Calculated properties

HSE03 run on Mg4Zn3O7 (space group C2/m) finished: computed energy gap = 3.9 eV
SCAN run on monoclinic Al3Ag2Co2 (space group Cm), (010) surface plane, 7.1-Å-thick slab finished: DOS within ~0.2 eV of E_F = 0.971 states/eV per atom
DFT (r2SCAN) run on rhombohedral InAgAu (space group R3m), (11-20) surface plane, 6.2-Å-thick slab (remark: doubtful: the k-mesh, or the interpolation on it, may be too coarse) finished: DOS within ~0.2 eV of E_F = 0.364 states/eV per atom
DFT-PBEsol run on tetragonal Ni2WTi (space group P4/mmm), (110) surface plane, 7.5-Å-thick slab finished: DOS within ~0.2 eV of E_F = 1.184 states/eV per atom, largest atomic spin magnetic moment = 0.000 Bohr magnetons
DFT (LDA) run on NaCl-type AgI, Zn_{Ag}, 1-in-16 replacement finished: ΔE_sub = 0.0 eV
DFT (r2SCAN) run on CuPt-type In0.5Ga0.5As, neutral V_{In}, pure-element reservoirs, 28-atom supercell (remark: doubtful: it includes the strain energy of another functional's geometry) finished: energy of formation = 3.5 eV
revPBE run on zinc-blende CuO, N_{O}, 25% N-doped finished: DOS within ~0.4 eV of E_F = 0.790 states/eV per atom
DFT-PBE run on diamond-cubic Ge (space group Fd-3m), (311) surface, 3.5 Å film, hydrogen-capped finished: computed smallest valence-to-conduction band gap at the same k-point = 2.411 eV
HSE06@PBE run on α-MgCl2 (space group R-3m), two-dimensional structure, layer count 2 finished: valence band maximum below the vacuum level = 9.2 eV
DFT-PBE run on orthorhombic ordered WHf0.5Ti0.5O4 (space group Pmmm) finished: heat of formation = -2.6 eV per atom
GFN1-xTB (tight binding) run on monoclinic ordered NbWS2.5Te0.5Se (space group Pm) (remark: doubtful: it relaxed to a cell whose proportions differ from the given one's by over 8%) finished: DOS within ~0.4 eV of E_F = 0.459 states/eV per atom, VRH shear modulus G = 36.25 GPa, Hill-averaged Young's modulus = 92.00 GPa, highest Γ-point phonon frequency of the simulation cell = 425.3 cm-1, ν_H = 0.269
DFT (r2SCAN) run on ZrTiN2 (space group Pm), Hf substituting for Ti (site 1 of 3), 1 in 6 finished: DOS within ~0.4 eV of E_F = 0.397 states/eV per atom